ordered InP₀.₂Sb₀.₈ [Cmmm], at 2 GPa by MS-PBEl → calculated energy gap 0.0 eV